DFT results

At the r²SCAN level, the calcium metagermanate perovskite (001) surface (Pnma, no. 62) (10.5 Å thick film) (remark: doubtful: it includes the strain energy of another functional's geometry) shows a surface energy of 1.34 J/m2. At the GGA-PBEsol level, the tetragonal FeZn2 (001) surface (I41/amd, no. 141) (5.4 Å thick film) shows a surface energy of 2.01 J/m2. According to HSEsol, the tetragonal Ag5F4Br (100) surface (I4/m, no. 87) (7.8 Å thick film) (remark: doubtful: it includes the strain energy of another functional's geometry) has a surface energy of 0.29 J/m2. According to PET-MAD-S 1.6 (machine-learned potential), the (101) surface of W2Mo5 (I4/mmm) (9.3 Å film) has a surface energy of 3.57 J/m2. At the GGA-PBEsol level, the tetragonal Nb5Pd2 (100) surface (I4/mmm, no. 139) (4.9 Å thick film) shows a surface energy of 2.51 J/m2. At the r²SCAN level, the tetragonal SrTe3 (100) surface (P-421m, no. 113) (3.9 Å thick film) shows a surface energy of 0.31 J/m2. According to GGA-PBEsol, the monoclinic Co4Al5Si (010) surface (C2/m, no. 12) (5.9 Å thick film) has a surface energy of 2.02 J/m2. At the GGA-PBEsol level, the cubic LaYAgAl (110) surface (F-43m, no. 216) (10.4 Å thick film) shows a surface energy of 0.97 J/m2. According to r²SCAN+D3(BJ)-ATM+SOC, the orthorhombic Hf2TaMoSi2 (010) surface (Pmc21, no. 26) (16.5 Å thick film) (remark: doubtful: it includes the strain energy of another functional's geometry) has a surface energy of 2.97 J/m2. According to HSE12s, the (11-20) surface of PdNi2InSb (P3m1) (8.4 Å film) (remark: doubtful: it includes the strain energy of another functional's geometry) has a surface energy of 1.11 J/m2. According to GGA-PBEsol, the (110) surface of Ti2FeCoSb2 (I-42d) (8.3 Å film) has a surface energy of 1.83 J/m2. At the HSE level, the tetragonal Ca3Y (001) surface (P4/nmm, no. 129) (21.5 Å thick film) (remark: doubtful: it includes the strain energy of another functional's geometry) shows a surface energy of 0.46 J/m2. At the LDA level, the (001) surface of ZrGe3 (Cmcm) (7.6 Å film) (remark: doubtful: it includes the strain energy of another functional's geometry) shows a surface energy of 1.21 J/m2. According to r²SCAN, the tetragonal SrY4In5 (110) surface (P4/mmm, no. 123) (8.0 Å thick film) has a surface energy of 0.84 J/m2. According to GGA-PBEsol, the (110) surface of Hf4TiN5 (I4/m) (5.0 Å film) has a surface energy of 2.48 J/m2. At the HSE level, the tetragonal SrCu2As2 (100) surface (P4/nmm, no. 129) (10.6 Å thick film) (remark: doubtful: it includes the strain energy of another functional's geometry) shows a surface energy of 0.75 J/m2.